crystal, space group, case, method, remark, result
Ca₂Pd₂Ag, "Immm, no. 71", "structure optimized with r2SCAN, axes chosen so that c > b > a", HSE06 + Boltzmann transport with a constant mean free path, the same calculation in r2SCAN missed its lab check, "low-field ordinary Hall constant at 295 K for a field applied along the a direction (positive if hole-like) -2.68 ×10⁻¹⁰ m³/C; weak-field ordinary Hall coefficient at 295 K with the magnetic field along the b axis -4.34 ×10⁻¹⁰ m³/C; low-field ordinary Hall coefficient RH at 295 K for B ∥ c -2.10 ×10⁻¹⁰ m³/C; 295 K ordinary Hall coeff. (low field, avg. over directions, − for electrons, + for holes) -3.04 ×10⁻¹⁰ m³/C"
Zr₅Sn₃Se, "P6₃/mcm, no. 193", structure optimized with r2SCAN, PBEsol + Boltzmann transport with a constant relaxation time, the same calculation in r2SCAN missed its lab check on Hall coefficients for a constant mean free path; the mean Hall coefficient's sign depends on the scattering that is assumed; so anisotropic that a polycrystal's value can lie far from the mean, "low-field ordinary Hall constant at 295 K for a field applied along the a direction (positive if hole-like) 9.39 ×10⁻¹⁰ m³/C; low-field ordinary Hall coefficient RH at 295 K for B ∥ c -2.49 ×10⁻¹⁰ m³/C; 295 K ordinary Hall coeff. (low field, avg. over directions, − for electrons, + for holes) 5.43 ×10⁻¹⁰ m³/C"
antifluorite Rh₂As, -, structure optimized with r2SCAN, HSE06 + Boltzmann transport with a constant relaxation time, the same calculation in r2SCAN missed its lab check on Hall coefficients for a constant mean free path, "ordinary RH at 295 K (low-field limit, negative if electron-like) 2.25 ×10⁻¹⁰ m³/C"
YZnSn, "P6₃/mmc, no. 194", structure optimized with r2SCAN, HSE06 + Boltzmann transport with a constant relaxation time, the same calculation in r2SCAN missed its lab check on Hall coefficients for a constant mean free path, "low-field ordinary Hall constant at 295 K for a field applied along the a direction (positive if hole-like) -8.62 ×10⁻¹⁰ m³/C; low-field ordinary Hall coefficient RH at 295 K for B ∥ c 10.5 ×10⁻¹⁰ m³/C; 295 K ordinary Hall coeff. (low field, avg. over directions, − for electrons, + for holes) -2.25 ×10⁻¹⁰ m³/C"
HfBe₅, "P6/mmm, no. 191", structure optimized with r2SCAN, HSE06 + Boltzmann transport with a constant relaxation time, the same calculation in r2SCAN missed its lab check on Hall coefficients for a constant mean free path, "low-field ordinary Hall constant at 295 K for a field applied along the a direction (positive if hole-like) 6.70 ×10⁻¹⁰ m³/C; low-field ordinary Hall coefficient RH at 295 K for B ∥ c 9.44 ×10⁻¹⁰ m³/C; 295 K ordinary Hall coeff. (low field, avg. over directions, − for electrons, + for holes) 7.61 ×10⁻¹⁰ m³/C"
cubic perovskite CaNiH₃, -, structure optimized with r2SCAN, r2SCAN + Boltzmann transport with a constant mean free path, this method missed its lab check, "ordinary RH at 295 K (low-field limit, negative if electron-like) 1.57 ×10⁻¹⁰ m³/C"
Mg₃Au, "P3̄c1, no. 165", structure optimized with r2SCAN, r2SCAN + Boltzmann transport with a constant relaxation time, this method missed its lab check on Hall coefficients for a constant mean free path; a component's sign depends on the scattering that is assumed, "low-field ordinary Hall constant at 295 K for a field applied along the a direction (positive if hole-like) 1.68 ×10⁻¹⁰ m³/C; low-field ordinary Hall coefficient RH at 295 K for B ∥ c 0.174 ×10⁻¹⁰ m³/C; 295 K ordinary Hall coeff. (low field, avg. over directions, − for electrons, + for holes) 1.18 ×10⁻¹⁰ m³/C"
Cs₄Au₇Sn₂, "R3̄m, no. 166", structure optimized with r2SCAN, LAK + Boltzmann transport with a constant relaxation time, the same calculation in r2SCAN missed its lab check on Hall coefficients for a constant mean free path; a component's sign depends on the scattering that is assumed, "low-field ordinary Hall constant at 295 K for a field applied along the a direction (positive if hole-like) -1.78 ×10⁻¹⁰ m³/C; low-field ordinary Hall coefficient RH at 295 K for B ∥ c -28.6 ×10⁻¹⁰ m³/C; 295 K ordinary Hall coeff. (low field, avg. over directions, − for electrons, + for holes) -10.7 ×10⁻¹⁰ m³/C"
TiP-type zirconium monophosphide, -, structure optimized with r2SCAN, PBEsol + Boltzmann transport with a constant mean free path, the same calculation in r2SCAN missed its lab check, "low-field ordinary Hall constant at 295 K for a field applied along the a direction (positive if hole-like) -9.96 ×10⁻¹⁰ m³/C; low-field ordinary Hall coefficient RH at 295 K for B ∥ c -6.30 ×10⁻¹⁰ m³/C; 295 K ordinary Hall coeff. (low field, avg. over directions, − for electrons, + for holes) -8.74 ×10⁻¹⁰ m³/C"
CsCl-type LuIr, -, -, RPBE + Boltzmann transport with electron-phonon scattering, the same calculation in r2SCAN missed its lab check on Hall coefficients for a constant mean free path; may not be converged, "ordinary RH at 295 K (low-field limit, negative if electron-like) 4.65 ×10⁻¹⁰ m³/C; phonon-limited Hall mobility μH at 295 K 120 cm²/(V s)"
Ti₂GaN MAX phase, -, structure optimized with r2SCAN, PBEsol + Boltzmann transport with a constant mean free path, the same calculation in r2SCAN missed its lab check, "low-field ordinary Hall constant at 295 K for a field applied along the a direction (positive if hole-like) -3.16 ×10⁻¹⁰ m³/C; low-field ordinary Hall coefficient RH at 295 K for B ∥ c -4.20 ×10⁻¹⁰ m³/C; 295 K ordinary Hall coeff. (low field, avg. over directions, − for electrons, + for holes) -3.51 ×10⁻¹⁰ m³/C"
SrCu₂Sb₂, "P4/nmm, no. 129", structure optimized with r2SCAN, r2SCAN + Boltzmann transport with a constant relaxation time, this method missed its lab check on Hall coefficients for a constant mean free path; so anisotropic that a polycrystal's value can lie far from the mean, "low-field ordinary Hall constant at 295 K for a field applied along the a direction (positive if hole-like) 5.79 ×10⁻¹⁰ m³/C; low-field ordinary Hall coefficient RH at 295 K for B ∥ c 1.48 ×10⁻¹⁰ m³/C; 295 K ordinary Hall coeff. (low field, avg. over directions, − for electrons, + for holes) 4.35 ×10⁻¹⁰ m³/C"
C14 Laves phase Na2Ba, P63/mmc, r2SCAN structure, r2SCAN + SOC + Boltzmann transport with a constant relaxation time, "the same calculation in r2SCAN missed its lab check on Hall coefficients for a constant mean free path; a lower, magnetic state may exist", "low-field ordinary Hall constant at 295 K for a field applied along the a direction (positive if hole-like) -6.89 ×10⁻¹⁰ m³/C; low-field ordinary Hall coefficient RH at 295 K for B ∥ c -5.11 ×10⁻¹⁰ m³/C; 295 K ordinary Hall coeff. (low field, avg. over directions, − for electrons, + for holes) -6.30 ×10⁻¹⁰ m³/C"
La₂Pd₂Pb, "P4/mbm, no. 127", structure optimized with r2SCAN, PBEsol + Boltzmann transport with a constant relaxation time, the same calculation in r2SCAN missed its lab check on Hall coefficients for a constant mean free path; the mean Hall coefficient's sign depends on the scattering that is assumed, "low-field ordinary Hall constant at 295 K for a field applied along the a direction (positive if hole-like) 1.26 ×10⁻¹⁰ m³/C; low-field ordinary Hall coefficient RH at 295 K for B ∥ c -0.888 ×10⁻¹⁰ m³/C; 295 K ordinary Hall coeff. (low field, avg. over directions, − for electrons, + for holes) 0.546 ×10⁻¹⁰ m³/C"
Ti5Al2C3, R-3m, r2SCAN structure, PBEsol + Boltzmann transport with a constant mean free path, the same calculation in r2SCAN missed its lab check; so anisotropic that a polycrystal's value can lie far from the mean, "low-field ordinary Hall constant at 295 K for a field applied along the a direction (positive if hole-like) -3.22 ×10⁻¹⁰ m³/C; low-field ordinary Hall coefficient RH at 295 K for B ∥ c 3.55 ×10⁻¹⁰ m³/C; 295 K ordinary Hall coeff. (low field, avg. over directions, − for electrons, + for holes) -0.962 ×10⁻¹⁰ m³/C"
Ta₂Te₃, "C2/m, no. 12", "r²SCAN geometry, b < c < a setting", HSE06 + Boltzmann transport with a constant relaxation time, "the same calculation in r2SCAN missed its lab check on Hall coefficients for a constant mean free path; without dispersion, so weakly bound layers or chains may lie too far apart; so anisotropic that a polycrystal's value can lie far from the mean", "295 K ordinary Hall coeff. (low field, avg. over directions, − for electrons, + for holes) -6.65 ×10⁻¹⁰ m³/C"